crystal	space group	case	functional	remark	result
the gas-phase ion-pair formation e⁻ + AlMe(iBu) → AlMe⁺ + iBu⁻ + e⁻	-	-	CCSD(T)//ωB97X-D3(BJ)	not checked against measurements	thermodynamic threshold energy at 0 K 9.42 eV
a-In–Ga–Zn–O with cation ratio In:Ga:Zn = 1:1:4	-	O atom (bonded to 2 Ga and 2 Zn at 1.87 to 2.25 Å), defect-free, quenched sample 4	LAK on r2SCAN geometries	such values missed their lab check; a learned potential made the glass; the sign means little, as η is near 1	C_Q (e²qQ/h) of ¹⁷O 2.29 MHz
hydrogenated amorphous silicon nitride (SiN:H) with 20% H (modelled as Si44N62H26)	-	reaction Si-H + CH3OH → Si-OCH3 + H2 of one molecule with one Si-H bond, at one 1.48 Å bond picked for a low transition state, with the attacked Si bonded to 1 H and 3 N, and the leaving H to 1 Si, at the transition state	r2SCAN+rVV10	the glass is a bond-switching model	ν_imag (rest of the glass frozen) 914 cm⁻¹; separation between the Si under attack and the departing H 1.81 Å; distance from the molecule-derived O to the attacked Si site 1.80 Å; distance between the O of the molecule and the transferred H 1.10 Å; r(H···H) between the transferring and leaving atoms 1.21 Å
an isolated pair of neutral C and Ir atoms	-	lowest electronic state found, classical scattering by the repulsive part of the potential, by centre-of-mass energy	scalar-relativistic LDA	not checked against measurements	momentum-transfer cross section at 100 eV 2.50 Å²; momentum-transfer cross section at 300 eV 1.59 Å²; momentum-transfer cross section at 1000 eV 0.809 Å²; momentum-transfer cross section at 3000 eV 0.380 Å²
In-Ga-O in the amorphous phase (In:Ga at. ratio 2:1)	-	O atom (neighbours Ga at 1.84 Å (which has 4 O), In at 2.13 Å (5 O), In at 2.28 Å (5 O), In at 2.29 Å (6 O); 2.7 Å from the defect) at an O vacancy holding one H (charge +1; as H on metal; the missing O was bonded to 2 In and 1 Ga; nearest metals In at 2.0 Å, In at 2.1 Å, Ga at 2.8 Å, In at 3.1 Å and Ga at 3.2 Å)	DFT (r2SCAN)	such values missed their lab check; a learned potential made the glass; includes a lasting rearrangement of the glass; the sign means little, as η is near 1	C_Q (e²qQ/h) of ¹⁷O 2.85 MHz; electric field gradient asymmetry parameter 0.92
diamond cubic Si	Fd-3m	As–N complex (As_Si–N_i), charge +1, spin 1/2, about C1 symmetry	DD-PBE0 on HSE06 geometries	this charge is never the stable one	total spin population on the As atoms 0.01 electrons; total spin population on the N atoms 0.02 electrons; total spin population on the Si atoms 0.97 electrons
aqueous-phase scission of the silicon–oxygen bond in SiF3-OSi(OH)2F (a molecular model for SiO2) by H3PO4	-	3 further explicit waters, etchant at 1 mol/L, associative path	PBE0-D3(BJ)/SMD//B3LYP-D4	this method missed its lab check	free energy of the pre-reaction complex with respect to the isolated reactants at 25 °C 8.4 kJ mol⁻¹; Gibbs free energy change at 25 °C from the separated reactants to transition state 1 (Si-O bond-forming step) 19.4 kJ mol⁻¹; ΔG of the first intermediate (adduct) vs. separated reactants at 25 °C -4.8 kJ mol⁻¹; Gibbs free energy of TS2 (Si–O bond formation) relative to the separated reactants at 25 °C 31.2 kJ mol⁻¹; ΔG of the second intermediate vs. separated reactants (adduct, 25 °C) 17.5 kJ mol⁻¹; G_rel of the 3rd intermediate (adduct, T = 25 °C, zero at isolated reactants) 37.4 kJ mol⁻¹
gaseous MoCp2(OH)⁺	-	singlet, cation of: bis(cyclopentadienyl)(hydroxo)molybdenum	ωB97X-D3(BJ)	-	minimum center–ligand bond length r(Mo–C) 2.268 Å; longest center-to-ligand Mo–C distance 2.331 Å; distance between Mo and O 1.883 Å; centroid–Mo–centroid angle of the Cp rings 140 deg; smallest Cp–Mo–O bond angle 108 deg; widest Cp-Mo-O bond angle 113 deg
TiN(111) with a mixed O/OH termination (O:OH = 2:1) filling all sites of the next N layer	-	C atom (in C6H20N3Sn, which has no bond to the surface; bonded to 3 H and N; one of 6 alike) of reacted Sn(NMe2)4 (split into C6H20N3Sn (with H2 from the slab, with no bond to the surface) and C2H7N (with H from the slab, with no bond to the surface)), coverage 1.08 per nm²	RPBE ΔSCF on r2SCAN+rVV10 geometries	not checked against measurements; an idealized termination; other products may be lower; the hole is probably overscreened in this small cell	C 1s core-level shift (CLS) from C bonded to 3 H and one N in the isolated Sn(NMe2)4 molecule, aligned to the vacuum level by adding the adsorbate-free slab's work function -0.99 eV
reaction TeBr(NH2)⁺(g) → Te(NH2)(g) + Br⁺(g)	-	-	ωB97M-V//ωB97X-D3(BJ)	not checked against measurements	D(0 K) 5.63 eV
anatase (O2Ti)	-	Cr interstitial (Cr_i)	DFT (r2SCAN)	a lower state may be missing	unpaired electron count at charge +6 0.0; unpaired electron count at charge +5 1; unpaired electron count at charge +4 2; unpaired electron count at charge +3 3; unpaired electron count at charge +2 4; local magnetic moment on the Cr atom in charge state +5, within its PAW sphere 1.00 μB
gas-phase ion-pair formation e⁻ + YCl2(NHMe) → YCl(NHMe)⁺ + Cl⁻ + e⁻	-	-	PBE0-D3(BJ)//ωB97X-D3(BJ)	not checked against measurements	thermodynamic threshold energy at 0 K 7.68 eV